Compound & Case & Functional & Remark & Result \\
\hline
loss of one N atom from adsorbed CH2N to the Al/Ni-terminated NiAl(110) surface, leaving CH2* and N* & - & r2SCAN+rVV10//rev-vdW-DF2 & not checked against measurements & reaction energy (each species adsorbed separately) 0.57 eV \\
fragmentation of surface-bound SiO into adsorbed O and Si atoms on the Si-terminated (011) facet of PtSi (Miller indices for b < a < c) & - & rev-vdW-DF2 & not checked against measurements; the surface itself rearranges & reaction energy (each species adsorbed separately) 0.93 eV \\
bare Ru(0001) & reaction Ru(acac)2(CO)2 → Ru(acac)2(CO)* + CO* (Ru(acac)2(CO)2 = bis(acetylacetonato)dicarbonylruthenium), 1.57 nm² cell & rev-vdW-DF2//r2SCAN+rVV10 & not checked against measurements & reaction energy (from the separated reactants to the adsorbed products, with the surface annealed) -3.45 eV \\
the reaction Ta(N(CH3)2)(NH)* → Ta(N(CH3)2)* + NH* on N-terminated ε-TaN(10-11) & - & rev-vdW-DF2 & this method puts whole depositions too far uphill & reaction energy (each species adsorbed separately) 0.30 eV \\
H–Si(110) (every top-layer Si singly H-terminated) & reaction AsH3 → AsH2* + H* (opening one of the surface's Si-Si bonds), 1.25 nm² supercell & ωB97M-V//r2SCAN+rVV10 & not checked against measurements & reaction energy (from the separated reactants to the adsorbed products) 0.04 eV \\
reaction BC* → B* + C* on Si-terminated MnP-type RhSi(011) (axes b < a < c) & - & rev-vdW-DF2 & not checked against measurements & reaction energy (each species adsorbed separately) 1.08 eV \\
*MoHF4 → *MoF4 + *H over Mo(110) & - & rev-vdW-DF2 & this method puts whole depositions too far uphill & reaction energy (each species adsorbed separately) -0.55 eV \\
the reaction CH2C(O)O* + O* → CHC(O)O* + OH* on Ir(111) & - & r2SCAN+rVV10//rev-vdW-DF2 & not checked against measurements & reaction energy (each species adsorbed separately) 0.53 eV \\
the reaction Ir(EtCp)(cod)* → Ir(cyclo[CH2CH2CHCHCH2CHCHCH])(EtCp)* + H* on Al/Ir-terminated IrAl(110) & cod: 1,5-cyclooctadiene & optB88-vdW//rev-vdW-DF2 & this method puts whole depositions too far uphill & reaction energy (each species adsorbed separately) -1.13 eV \\
amorphous HfO2 with 6.7 OH per nm² & reaction ethanedithiol → C2H5S2* + H* (by S-H scission; ethanedithiol = 1,2-ethanedithiol), 1.19 nm² cell & optB88-vdW//r2SCAN+rVV10 & not checked against measurements; one patch of a glass that a learned potential made & reaction energy (from the separated reactants to the adsorbed products) -0.91 eV \\
fragmentation of surface-bound Ta((CH3)3CN) into adsorbed atomic tantalum and adsorbed (CH3)3CN on the aluminum-terminated Al3Ta(110) facet & - & optB88-vdW//rev-vdW-DF2 & this method puts whole depositions too far uphill & reaction energy (each species adsorbed separately) 0.69 eV \\
a-Ta2O5 slab with 4.7 surface OH per nm² & reaction O-H* + Ru(EtCp)2 → O-Ru(EtCp)* + EtCpH (Ru(EtCp)2 = bis(ethylcyclopentadienyl)ruthenium) at a full inhibitor layer of bis(dimethylamino)dimethylsilane (bound by SiMe2(NMe2)2 + H* → SiC4H12N* + C2H7N; 3.1 per nm²), less one molecule per cell,, 1.27 nm² supercell & optB88-vdW//r2SCAN+rVV10 & not checked against measurements; one patch of a glass that a learned potential made; the slab has a lower form & reaction energy (from the separated reactants to the adsorbed products) 0.36 eV; reaction energy (from the separated reactants to the separated products) 1.84 eV \\
H-covered Ge(001) 2×1 with one Sb atom bonded to the first atom as its dimer partner & reaction H* + H* → H2(g) (recombinative desorption) at neighbouring atoms of two dimers in one row (Ge-H and Ge-H), bare Sb (no H), cell area 2.56 nm² & r2SCAN+rVV10 & not checked against measurements & reaction energy (to the separated products) 1.59 eV; reaction energy (to the adsorbed products, before desorption) 1.52 eV; desorption energy of the gaseous product 0.07 eV \\
the reaction CH3CH* → CH3* + CH* on Ni(111) & - & r2SCAN+rVV10//rev-vdW-DF2 & not checked against measurements & reaction energy (each species adsorbed separately) -0.09 eV \\
dissociation of adsorbed CH3CH2C into adsorbed CH3CHC and H on Mo/N-terminated β-Mo2N(001) & - & rev-vdW-DF2 & not checked against measurements & reaction energy (each species adsorbed separately) -0.17 eV \\
amorphous hydrogenated silicon carbonitride (a-SiCN:H) containing 39 at.% hydrogen (Si36N22C28H54 model) & reaction Si-CH3 + HF → Si-F + CH4 of one molecule with one Si-CH3 bond, average of 3 typical bonds & r2SCAN+rVV10 & this method missed its lab check on reaction energies; the glass is a bond-switching model & reaction energy (from the free gas and the empty glass, with the by-product removed to the gas, negative if favourable) -1.69 eV \\
the reaction CH3NH2* → CH2NH2* + H* on Al-terminated Al3Ti(110) & - & optB88-vdW//rev-vdW-DF2 & not checked against measurements & reaction energy (each species adsorbed separately) 0.36 eV \\
fluorinated monoclinic ZrO2(-111), with 18.0 F per nm² & etch step *ZrF5 + HF(g) → *ZrF5-F + H (on 1 O) (HF splitting its H-F bond), 1.33 nm² surface cell & r2SCAN+rVV10 & not checked against measurements; a surface atom is also pulled from its site; the surface is metastable, as it has a lower form & reaction energy (from the separated reactants to the product) 0.54 eV \\
the reaction SiHCl3* → SiHCl2* + Cl* on Co/Si-terminated CoSi2(110) & - & optB88-vdW//rev-vdW-DF2 & not checked against measurements & reaction energy (each species adsorbed separately) -0.76 eV \\
clean MgO(100) surface & etch step F2(g) → F (on 1 Mg and 1 O) + F (on 1 Mg) (F2 breaking its F-F bond), 1.41 nm² surface cell & HSE06-D3(BJ)//r2SCAN+rVV10 & not checked against measurements & reaction energy (from the separated reactants to the product) -1.14 eV \\
surface reaction MoO(OH)* + H* → MoO* + H2O* on the Si-terminated (112) surface of tetragonal MoSi2 & - & r2SCAN+rVV10//rev-vdW-DF2 & this method puts whole depositions too far uphill & reaction energy (each species adsorbed separately) 1.21 eV \\
a-Si3N4 surface bearing 4.3 NH2 groups and 4.3 NH groups per nm² & reaction [C2H3O2]* + Hf(MeCp)2Me(OMe) → Me* + [C2H3O2]Hf(MeCp)2(OMe) (Hf(MeCp)2Me(OMe) = methoxo(methyl)bis(methylcyclopentadienyl)hafnium) at a full inhibitor layer of acetic acid (bound by AcOH + NH2* → C2H3O2* + NH3; 4.3 per nm²), 1.16 nm² supercell & optB88-vdW//r2SCAN+rVV10 & not checked against measurements; its edge-sharing tetrahedra may be unusually reactive; one patch of a glass that a learned potential made; the separated products may be too high; the slab has a lower form & reaction energy (from the separated reactants to the separated products) -0.45 eV \\
amorphous HfAl2O5 network & reaction Al-O + HF → Al-F + H-O of one molecule with one Al-O bond, one bond chosen for a low-lying TS, d(Al–O) = 1.85 Å, ∠Al–O–Al = 95° and 125° from this bond, 5 O on the attacked Al, 3 Al on the leaving O & PBE0-D3(BJ) on r2SCAN+rVV10 geometries & the same calculation in r2SCAN+rVV10 missed its lab check on reaction energies; a learned potential made the glass; other bonds change too; the search is unsure in glasses with a metal; the molecule falls apart with no barrier; the attacked bond doesn't fully break & reaction energy (from the free gas and the empty glass, negative if favourable) -0.69 eV \\
the reaction cyclo[CH2CH2CH2CHCHCH]* → chd* + H* on Rh(111) & chd: 1,3-cyclohexadiene & RPBE//rev-vdW-DF2 & not checked against measurements & reaction energy (each species adsorbed separately) -0.04 eV \\